When a bilayer of α-In2Se3-type Al2Se3 (fourfold side up) on α-In2Se3-type Al2Se3 (fourfold side down) midway between AbBcA BcAaB and AbBcA CaBbC stacking (registry given bottom first, anions in caps) is calculated with HSE06-D3(BJ) on r²SCAN+rVV10 geometries (remark: not checked against measurements; sensitive to the layer spacing, which this method didn't relax), the energy relative to AbBcA BcAaB stacking is 28.83 meV per unit cell.